We ran r2SCAN+U on Fe3V(PO4)4 [Pm] and found that its V/N is 12 Å^3/atom.